Calculated properties

Formula; Space group; Method; net magnetic moment μ [μ_B/atom]
TlBO3; R-3c; DFT (r2SCAN); 0.00
RbBrF; I4/mmm; DFT (r2SCAN); 0.00
K3Pt2Tl3; P-62m; r²SCAN+rVV10; 0.00
TiBiBO5; P21/c; DFT (r2SCAN); 0.00